Within r2SCAN + transition-state theory with r2SCAN vibrations, the Si adatom on the mixed Mo–Si termination of C11b MoSi2(103) (ideal cut) (remark: this method missed its lab check on pure metals' adatoms; may include the magnetism of the slab's underside; this ideal face wouldn't be stable in equilibrium) is found to have a base-10 logarithm of the defect diffusion coefficient (cm²/s) across [010] at 300 °C of -10.2.
V_W at C11b WSi2(112) surfaces terminated by Si (top atoms shifted to the lowest form found in the cut's own cell) was studied in RPBE + transition-state theory with r2SCAN vibrations (remark: the same calculation in r2SCAN missed its lab check on pure metals' adatoms; its lowest form is Si vacancy plus W vacancy plus Si adatom; a lower path may exist; may depend on the cell's size; this form of the face wouldn't be stable in equilibrium; an unusually large prefactor, for which the harmonic approximation is untested), where its base-10 logarithm of the defect diffusion coefficient (cm²/s) across [11-1] at 300 °C equals -34.8.